When TiN (Fm3̄m, No. 225) ((110)[11̄0] shear at a constant hydrostatic pressure of 8 GPa, other stress components relaxed, stress and strain relative to the hydrostatic state) is calculated with DFT-r2SCAN, the bond distance r_Ti–N (bond with the largest elongation, shear strain 0%) is 2.098 angstrom, the bond distance r_Ti–N (bond with the largest elongation, shear strain 1.4%) is 2.113 angstrom, the bond distance r_Ti–N (bond with the largest elongation, shear strain 3.5%) is 2.137 angstrom, the bond distance r_Ti–N (bond with the largest elongation, shear strain 7%) is 2.181 angstrom and the bond distance r_Ti–N (bond with the largest elongation, shear strain 10.5%) is 2.229 angstrom.